crystal	space group	system	theory	remark	result
α-cristobalite SiO₂(101) at a single-silanol coverage of 4.9 groups/nm²	-	etch step (*O)3Si(OCH3) + HF(g) → (*O)3SiF + CH3OH(g) (HF replacing OCH3), simulation box with 1.63 nm² in-plane area	r2SCAN+rVV10	-	Si-F distance at the transition state (a bond that the reaction forms) 2.17 Å; O-H distance at the transition state (a bond that the reaction forms) 1.01 Å; F-H distance at the transition state (a bond that the reaction breaks) 1.50 Å; Si-O distance at the transition state (a bond that the reaction breaks) 1.77 Å; lower bound on the transition state's imaginary frequency 236 cm-1
CuAl	C2/m	W on Cu's site, the 4i Cu site whose nearest neighbor is Al at 2.38 Å, cell with β = 125°	PBEsol + defect scattering theory	not checked against measurements	residual resistivity in the dilute limit (averaged over directions) 38.2 μΩ cm per at.%
MgO (magnesia)	-	barium incorporated on the magnesium sublattice (Ba_{Mg})	r²SCAN	-	unpaired electrons (charge +1) 1; unpaired electrons (charge 0) 0.0
Ni in place of one Mo atom 4.6 Å below the Mo/Si-terminated tetragonal MoSi2(110) surface	-	-	r2SCAN+rVV10 on rescaled rev-vdW-DF2 geometries	the same calculation in rev-vdW-DF2 missed its lab check on pure metals	substitution energy (Ni taken from ferromagnetic solid Ni, Mo returned to solid Mo) 2.44 eV
elementary step MoO₂I₂* + B* → MoO₂I* + BI* on Mo(110)	-	-	RPBE//rev-vdW-DF2	this method puts whole depositions too far uphill; a bond is so stretched that an adsorbate may be little more than its pieces	reaction energy (each species adsorbed separately) 0.47 eV
amorphous In-Ga-O with In:Ga = 1:1	-	In atom (bonded to 6 O at 2.08 to 2.58 Å), defect-free, melt-quenched sample 2	r2SCAN with semicore states	such values missed their lab check, which had only other elements; a learned potential made the glass	quadrupole coupling C_Q of ¹¹⁵In 342 MHz
freestanding Hf₀.₅Zr₀.₅O₂ membrane with (111) faces and 8 cation layers, derived from the polar oIII polymorph (Pca2_1)	-	spontaneous polarization along c, Hf/Zr/Hf/Zr plane sequence, top and bottom surfaces each with 4 H₂O added per 45 Å²	PBEsol on r2SCAN+rVV10 geometries	not checked against measurements; some molecules are loosely bound and turn easily; sensitive to the arrangement of H	vacuum level at the polarization's positive face minus that at its negative face -4.03 eV
InGaZnO₄ (amorphous, low density, 4.75 g/cm³)	-	In atom (neighbours O at 2.07, 2.14, 2.17 and 2.17 Å; nearest metal In at 3.02 Å; 2.03 Å from the defect) with the most spin in its sphere at an O vacancy (charge +1; the missing O was bonded to 3 In; nearest metals In at 2.0 Å, In at 2.2 Å, In at 2.3 Å, Ga at 3.3 Å and Ga at 3.7 Å)	HSE06 on r2SCAN geometries	a learned potential made the glass; this form is never the stable one in HSE06	net s spin on the atom (in its PAW sphere) 0.100 electrons; net p spin on the atom (in its PAW sphere) 0.048 electrons; net d spin on the atom (in its PAW sphere) 0.014 electrons
amorphous SiOCN with 11 at.% H (Si₄₀O₄₀N₁₈C₁₀H₁₄ model)	-	one CO molecule	r2SCAN on r2SCAN+rVV10 geometries	not checked against measurements; the glass is a bond-switching model; for the intact gas, which may also react with the glass; in some cells the barrier is only a lower bound for its path	barrier to permeation (highest point of the easiest path through the glass, relative to the free gas, median over 5 cells) 0.95 eV; barrier to diffusion (highest point of the easiest path through the glass, relative to the lowest site, median over 5 cells) 1.07 eV
CoSi₂/ZnO/CoSi₂ stack in short circuit ((0001)-oriented wurtzite film, Si-terminated (111) electrodes)	-	CaF₂-structure CoSi₂ strained onto a film of 8 cation planes, atomically abrupt contacts, single-domain state	PBEsol with a finer k-mesh on r2SCAN+rVV10 geometries	the same calculation in r2SCAN+rVV10 missed its lab check; an electrode reconstructed; carriers spilled into the film in r2SCAN+rVV10, so barriers and fields reflect a pinned band edge, not the interface; includes any change in the interface's bonding	change in the electron barrier on polarization switching (pointing away from the electrode minus toward it) -0.89 eV
amorphous Si₃N₄ surface with 4.3 NH₂ and 4.3 NH groups per nm²	-	O atom (bonded to Ru; accepting 2 H bonds from N) of intact adsorbed RuO4, adsorbed at a surface density of 0.86 × 10¹⁴ per cm²	PBEsol ΔSCF on r2SCAN+rVV10 geometries	not checked against measurements; one small patch, and a learned potential made the glass; the surface is metastable, as it has a lower form; a bond of the surface opens; less sure, as electrons probably drifted into a level that the hole pulls down	core-level O 1s binding-energy shift (relative to O bonded to Ru in gaseous RuO4) -4.91 eV
the gas-phase dissociative ionization e⁻ + SnH2 → SnH⁺ + H + 2 e⁻	-	-	B2GP-PLYP-D3(BJ)//ωB97X-D3(BJ)	not checked against measurements	thermochemical threshold energy at 0 K 9.76 eV